Computed values

adsorbed WO2Cl2 on Si-terminated tetragonal WSi2(112) by detailed balance with unit sticking on rev-vdW-DF2 (remark: this method missed its lab check on binding energies) => log10 k_des (s⁻¹) at 200 °C -12.4, log10 k_des (s⁻¹) at 300 °C -7.1, log10 k_des (s⁻¹) at 400 °C -3.4
GaMe3 adsorbed on bare GaN(10-10), coverage 1.01 per nm², reacted: split into GaCH3 (on Ga and N) and 2 × CH3 (on Ga), 2 Ga-C bonds opened by HSE06-D3//r²SCAN+rVV10 (remark: not checked against measurements; other products may be lower) => energy of reactive adsorption from the gas phase, negative for exothermic adsorption -2.82 eV
reaction Al(Me-amd)(CH3)2* → Al(CH3)2* + Me-amd* on Ru(10-11), Me-amd: N,N'-dimethylacetamidinate by rev-vdW-DF2 => transition-state Al–N bond length for the bond being broken 2.78 Å, abs(ν_imag) at the TS, rigid slab 126 cm⁻¹, net charge on the adsorbate at the saddle point (Bader partitioning) 0.14 e, zero-point energy correction to the forward activation energy -0.04 eV
amorphous Al2O3 surface with an OH density of 7.2 nm⁻², chlorotrimethylsilane adsorbed, supercell area of 1.11 nm² by transition-state theory on HSE06-D3(BJ)//r²SCAN+rVV10 (remark: not checked against measurements; one patch of a glass that a learned potential made; the slab has a lower form) => kB T² d ln k_des/dT for molecular desorption at 250 °C 0.74 eV, log10[k_des,mol (s⁻¹)] at 150 °C 7.6, log10[k_des,mol (s⁻¹)] at 250 °C 9.3, log10[k_des,mol (s⁻¹)] at 350 °C 10.5, log10[k_des,mol (s⁻¹)] at 450 °C 11.3
polar orthorhombic (Pca21) ZrO2 with Co on 9.38% of the cation sites and compensating vacancies on 4.69% of the O sites, stress-free, one quasi-random Zr29Co3O61 cell by HSE06 on r²SCAN+rVV10 geometries (remark: not checked against measurements) => calculated band-gap energy (counting any defect levels) 4.15 eV
gas-phase dissociative electron attachment e⁻ + GaCl2(OMe) → GaCl(OMe)⁻ + Cl by CCSD(T)//ωB97X-D3(BJ) (remark: not checked against measurements) => thermochemical threshold Eth(0 K) 1.54 eV
tetragonal (P42/nmc) ZrO2, clamped to the polar phase's (101) plane at -3% biaxial strain, in its own lowest orientation by r²SCAN+rVV10 => ρ 6.244 g/cc, effective polar vibrational mode frequency 259 cm⁻¹
B2H6 adsorbed on the clean Cu(111) surface, molecular adsorption, coverage 1.14 nm⁻² by vdW-DF2 (remark: the same calculation in r2SCAN+rVV10 missed its lab check) => adsorption energy (negative if bound) -0.20 eV
an isolated pair of neutral Cu and Kr atoms, lowest electronic state found, classical scattering by the repulsive part of the potential, by centre-of-mass energy by scalar-relativistic MP2 (remark: not checked against measurements) => transport cross-section σtr at E = 100 eV 3.77 Å², transport cross-section σtr at E = 300 eV 2.37 Å², transport cross-section σtr at E = 1000 eV 1.35 Å², transport cross-section σtr at E = 3000 eV 0.694 Å²
clean (111)-oriented platinum surface, one impact of a neutral 14.3 eV Xe atom, impact at 45° to the surface normal on a slab at 0 K, incoming line at perpendicular distances of 1.40 and 1.12 Å from two uppermost Pt atoms by r²SCAN molecular dynamics (remark: one trajectory, not a mean) => final Ek(remaining atoms) at t = 332 fs 2.98 eV, final potential energy gain after 332 fs 2.35 eV, dissipated energy E_diss from damping that mimics the surrounding solid (end of run, 332 fs) 1.96 eV
a-Ga-Zn-O (cation ratio Ga:Zn = 1:1), 12 O atoms (those within 4 Å of the defect) at an O vacancy (charge +2; the missing O was bonded to 1 Ga and 2 Zn; nearest metals Ga at 1.8 Å, Zn at 2.1 Å, Zn at 2.2 Å, Ga at 3.2 Å and Zn at 3.5 Å) by DFT-r2SCAN (remark: not checked against measurements; a learned potential made the glass; without the cell's charged background, about 0.2 eV higher per unit of positive charge) => average initial-state O 1s BE shift vs. the same atoms in the defect-free cell 0.13 eV
SiH* → H* + Si* on Co/Si-terminated CoSi(100) by r²SCAN+rVV10//rev-vdW-DF2 (remark: the same calculation in rev-vdW-DF2 missed its lab check; the slab's lower magnetic state isn't used; the top lies below the separated reactants or products) => transition-state energy relative to the adsorbed reactant -0.01 eV
gas-phase dissociative ionization e⁻ + nPrCHO → CH3CH2CH2CO + H⁺ + 2 e⁻, parent molecule: butanal by B2GP-PLYP-D3(BJ)//ωB97X-D3(BJ) (remark: this method's mean absolute error is over its lab check's limit) => thermochemical threshold Eth(0 K) 17.23 eV
amorphous oxide with a metal composition of In:Ga:Zn = 3:1:1, O atom (bonded to 3 In and 1 Zn; 3.65 Å from the defect) at interstitial H (charge +1; as a hydroxyl; nearest metals In at 2.6 Å, In at 2.7 Å, Zn at 2.9 Å, In at 2.9 Å and In at 3.1 Å) by DFT-r2SCAN (remark: not checked against measurements; a learned potential made the glass; without the cell's charged background, about 0.2 eV higher per unit of positive charge; with the core hole its sign may differ) => initial-state O 1s core-level shift (CLS) from the mean O binding energy in the defect-free film -0.65 eV, ΔEB(O 1s, initial state) with respect to the same site in the defect-free cell 0.09 eV
a-Si3N4 with an areal density of 4.3 per nm² for NH2 and 4.3 per nm² for NH, reaction N-H* + Hf(OtBu)4 → N-Hf(OtBu)3* + tBuOH (Hf(OtBu)4 = tetrakis(tert-butoxo)hafnium), supercell area of 2.33 nm² by ωB97M-V//r²SCAN+rVV10 (remark: r2SCAN+rVV10 missed its lab check on barriers; its edge-sharing tetrahedra may be unusually reactive; one patch of a glass that a learned potential made; the slab has a lower form) => activation energy from the adsorbed state 0.63 eV, transition-state energy relative to the separated reactants -1.07 eV
amorphous In-Ga-Zn oxide (In:Ga:Zn = 3:1:2), O vacancy (charge +1; the missing O was bonded to 2 In and 1 Ga; nearest metals In at 1.9 Å, In at 2.1 Å, Ga at 2.3 Å, In at 3.3 Å and In at 3.7 Å) by LAK on r²SCAN geometries (remark: not checked against measurements; a learned potential made the glass; it may ionize in a larger cell; this form is never the stable one in HSE06) => standard deviation σ of the entire In, Ga and H hyperfine pattern in ESR 192.0 mT, standard deviation of the full EPR spectrum due to In, Ga and H hyperfine splittings excluding the largest-contributing nucleus 99.3 mT, normalized participation ratio of the spin density (~170-atom cell) 0.063
CH4 adsorbed on bare α-MoO3(010), coverage 0.77 per nm², intact by ωB97M-V//r²SCAN+rVV10 => adsorption energy (negative if bound) -0.13 eV
amorphous HfO2 with 6.7 OH per nm², reaction Ru(tmm)(CO)3 → Ru(tmm)(CO)2* + CO (Ru(tmm)(CO)3 = tricarbonyl(trimethylenemethane)ruthenium) at a full inhibitor layer of acetic acid (bound by AcOH + OH* → C2H3O2* + H2O; 6.7 per nm²), 1.19 nm² cell, gas at 10 Pa by transition-state theory on r²SCAN+rVV10 (remark: not checked against measurements; a structure isn't fully relaxed; a surface atom is drawn up, over an unknown barrier; from a constrained structure, not a true saddle; one patch of a glass that a learned potential made; other bonds change too; with estimated vibrations) => log10 of the forward prefactor in s⁻¹ at 250 °C, with the adsorbed state as the initial state 13.2, lg(k/s⁻¹) for the reaction starting from the adsorbed state, 250 °C -31.2
clean (100) surface of silicon with p(2×2) ordering of buckled dimers, C atom (bonded to 2 H, C and S) of intact adsorbed EtSH, 0.85 nm⁻² coverage by PBEsol ΔSCF on r²SCAN+rVV10 geometries (remark: not checked against measurements; at best metastable, as a reacted form is lower; less sure, as electrons probably drifted into a level that the hole pulls down) => core-level C 1s binding-energy shift (relative to C bonded to 2 H, C and S in gaseous EtSH) -0.94 eV
N(Ga)2(Al) dangling-bond defect near the interfaces of Si3N4 with the polar faces of Al0.25Ga0.75N, 0.8 Å into the Al0.25Ga0.75N from interface 2, the N face, (000-1), of Al0.25Ga0.75N against Si3N4, total charge +1, reaction: N-H + H on an anion → bare N + H2 by DFT-HSE06 (remark: one path at one site in one model; an end point may not be fully relaxed; the path dips below its start; not checked against measurements) => energy of the initial configuration referenced to the lone neutral dangling bond, a free H2 molecule and a hole at the Al0.25Ga0.75N VBM -6.19 eV
gaseous TiCl4(PH3), name: tetrachloro(phosphine)titanium by ωB97M-V//ωB97X-D3(BJ) (remark: not checked against measurements; far from the other functionals) => adiabatic electron affinity (EA_a) 3.05 eV, vertical detachment energy of the anion 3.43 eV
the gas-phase dissociative ionization e⁻ + Si(SiH3) → Si⁺ + SiH3 + 2 e⁻ by CCSD(T)//ωB97X-D3(BJ) (remark: not checked against measurements) => thermochemical threshold Eth(0 K) 10.59 eV
atomic bromine overlayer on the silicon-terminated (210) face of TiSi (unit cell with b < c < a), A = 0.97 nm² by rev-vdW-DF2 (remark: at best metastable in rev-vdW-DF2; may be far too high, as forms that rebuild the surface were set aside) => work function at a coverage of 12.3 per nm² 5.78 eV, Bader net charge per adsorbed species (mean) at 12.3/nm² -0.39 e
glassy phosphosilicate network of composition Si32P4O74 with 0.125 P atoms per Si, reaction P=O + NH3 → P(NH2)-OH of one molecule with one P=O bond, one reaction site chosen for a low transition state: 1.45 Å double bond, attacked P 4-fold coordinated by O, doubly bonded O coordinated to 1 P by PBE0-D3(BJ) on r²SCAN+rVV10 geometries (remark: the same calculation in r2SCAN+rVV10 missed its lab check on reaction energies; the glass is a bond-switching model) => reaction energy relative to the gas-phase molecule and the pristine glass (negative = exothermic) 0.39 eV
second intermediate in the aqueous cleavage of the Si-O bond of Si(OSiH3)(OH)F-OSiH3 (a cluster model of SiO2) by HF with H3O⁺, 3 further explicit waters, etchant at 1 mol/L, its parts already together, associative path; at this point: adduct by ωB97M-V/SMD//B3LYP-D4 => Si–O(leaving group) Wiberg bond index 0.41, IAO charge on the central Si atom 1.99 e, leaving O atom charge (IAO) -0.85 e
the aqueous cleavage of the Si-O bond of Si(NH2)2(OH)-OSiH3 (a cluster model of silicon oxynitride) by OH⁻, 3 further explicit waters, etchant at 1 mol/L, associative path by LC-ωPBE-D3(BJ)/SMD//B3LYP-D4 (remark: this method missed its lab check) => ΔG‡(25 °C, largest rise from reactants or any earlier minimum) 60.5 kJ mol⁻¹, log10 of the Eyring rate constant per bond (s⁻¹) at 25 °C and 1 M etchant 2.2
W (110), bare, (cyclopentadienyl)tris(dimethylamido)hafnium adsorbed on a full inhibitor layer of acetylacetone (enol) (bound by Hacac → C5H7O2* + ½ H2; 2.7 per nm²), supercell area of 1.48 nm² by rev-vdW-DF2//r²SCAN+rVV10 (remark: not checked against measurements) => adsorption energy for molecular (undissociated) adsorption, negative if favourable -0.69 eV
hydrolytic cleavage of the silicon–germanium bond of the SiGe model compound Si(GeH3)(OH)2-GeH3 by H2O in an aqueous medium, 3 additional explicit water molecules, pure water, associative mechanism by ωB97M-V/SMD//B3LYP-D4 (remark: this method missed its lab check; ωB97M-V's barriers for Ge and SiGe are far above those from measured etch rates) => ΔG‡(25 °C, largest rise from reactants or any earlier minimum) 78.3 kJ mol⁻¹, log₁₀(k_TST/s⁻¹) per bond (pure H₂O, 25 °C) -0.9
SiO2 on Si3N4, Si atom (bonded to 4 N at 1.69 to 2.03 Å; 2.9 Å from the defect's centre; 5.2 Å into the amorphous Si3N4 from the interface) at an N vacancy (charge +1; 5.8 Å into the amorphous Si3N4 from the interface) in a stack by PBEsol ΔSCF on HSE06 geometries (remark: atoms' shifts narrowly missed their lab check; one small model of the interface; atoms move off their sites; the frozen core made Si's shifts 12% too large in test molecules) => Si 2p binding energy shift relative to the average inside the defect-free amorphous Si3N4 1.05 eV, Si 2p core-level shift in the initial-state approximation, relative to the average for atoms inside the amorphous Si3N4 in the absence of the defect 1.19 eV, core-hole relaxation contribution to the Si 2p chemical shift vs. the defect-free a-Si3N4 interior average -0.14 eV
Al2O3-covered, cation-terminated In0.5Ga0.5As(001), Ga atom (bonded to 3 As at 2.39 to 2.42 Å; 3.1 Å from the defect's centre; 6.1 Å into the In0.5Ga0.5As from the interface) at an As vacancy (charge +1; 7.9 Å into the In0.5Ga0.5As from the interface) in a stack by HSE06 ΔSCF (remark: atoms' shifts narrowly missed their lab check; one small model of the interface; the alloy is an ordered stand-in) => Ga 2p chemical shift relative to the same atom in the absence of the defect 0.74 eV
amorphous In-Ga oxide (In:Ga = 3:1), In atom (bonded to 6 O at 2.08 to 2.53 Å), defect-free, quenched sample 1 by HSE06 on r²SCAN geometries (remark: such values missed their lab check, which had only other elements; a learned potential made the glass) => ¹¹⁵In quadrupolar coupling constant C_Q 284 MHz
anatase (titanium(IV) oxide), copper-on-titanium substitution, charge +2, spin 5/2, about Cs symmetry, nucleus: O with 1 Cu at 1.96 Å and 2 Ti at 2.10 to 2.32 Å, 1.96 Å from the atom with the most spin by PBEsol on HSE06 geometries (remark: a lower, rearranged state exists) => isotropic hyperfine parameter a for ¹⁷O -14.7 MHz, anisotropic part b of the ¹⁷O hyperfine interaction (A∥ = a_iso + 2b) -18.5 MHz, ¹⁷O NQCC -9.36 MHz, local spin population from Voronoi analysis 0.897 electrons